Simulation summary

* TiSi2(001) (Strukturbericht C54, clean surface), Se atom (bonded to 2 H, and to Ti of the surface) of intact adsorbed H2Se, θ = 0.64 nm⁻²: RPBE ΔSCF on r2SCAN+rVV10 geometries (remark: not checked against measurements; the thin slab distorts; the surface is metastable, as it has a lower form; at best metastable, as a reacted form is lower) work-function-corrected Se 3d5/2 binding energy shift vs. Se with 2 bonded H neighbours in H2Se vapour (Φ of the adsorbate-free surface added) -2.34 eV
* clean (-111)-oriented monoclinic HfO2 surface, Se atom (in HSe; bonded to H, and to 2 Hf of the surface) of reacted H2Se (split into HSe (on Hf) and H (on O)), θ = 0.76 nm⁻²: PBEsol ΔSCF on r2SCAN+rVV10 geometries (remark: not checked against measurements; other products may be lower) Se 3d5/2 core-level shift with respect to Se bound to 2 H atoms in gaseous H2Se -2.88 eV